First-principles data

orthorhombic Gd3 Ni3 Zn1 (Cmcm) by PBE+U -> volume 19.6 Å³ per atom
trigonal C3 Nb1 Ti1 W1 (P3m1) by r²SCAN -> volume 10.6 Å³ per atom
trigonal C3 Ge3 Nb1 Si5 (P3m1), (0001) biaxial strain, ε = +3.6% by GGA-PBE -> density of states within about 0.4 eV of the Fermi level 0.275 states/eV per atom, energy relative to the unstrained cell 16.95 meV/atom, mean in-plane stress, positive in tension 5.166 GPa
rhombohedral Bi2 S1 Sb2 Se3 Te2 (R3m) by PET-OMAD-S+D3(BJ) (machine-learned potential) -> formation energy -0.25 eV per atom
In4SnSiO10 (Amm2) by PBE+D3(BJ) (remark: doubtful: it includes the strain energy of another functional's geometry) -> formation energy -1.74 eV per atom
monoclinic Cu7 In1 O4 (P2/m), (100) biaxial strain, ε = -1.5% by PBE0 -> calculated smallest direct gap 2.504 eV
cubic Cr1 Cs2 F6 Rb1 (Fm-3m) by PBE+U -> largest spin moment on one atom 2.910 μB
tetragonal HZO (HfZrO4) (P-4m2), ε_[001] = +2%, uniaxial by r²SCAN -> mean electron effective mass 0.98 electron masses
CoPtNi2Si4 (Pm), -2% biaxial strain in the (001) plane by GGA-PBEsol -> volume 12.2 Å³ per atom
cubic perovskite cesium calcium fluoride (Pm-3m), (001) biaxial strain, ε = +3% by GGA-PBE -> volume 20.1 Å³ per atom
trigonal Cd1 Cu2 O4 Sn1 (P-3m1), (11-20) biaxial strain, ε = +1.6% by r²SCAN (remark: doubtful: the average over energy may be far from the value at the Fermi level itself, and can even change the other way) -> density of states within about 0.2 eV of the Fermi level 0.568 states/eV per atom
hexagonal Ba1 Ca1 Mn2 O6 (P-6m2), constrained to the BaSrMn2O6 lattice by GGA-PBE (remark: doubtful: the gap is so narrow that the bands may be inverted) -> hole mass (harmonic mean over directions) 2.969 m_e